Within DFT (PBEsol), a (001) film of nickel germanide (NiGe) (thickness ≈ 9 Å, Al substituted for the outermost Ge) (remark: doubtful) is found to have a near-Fermi-level density of states (DOS, window half-width ≈ 0.2 eV) of 0.411 states/eV per atom.